formula	space group	method	remark	directionally averaged hole effective mass (harmonic mean) [m_0]
Ge2In2O5	P-3m1	LDA	doubtful: the gap is so narrow that the bands may be inverted	1.191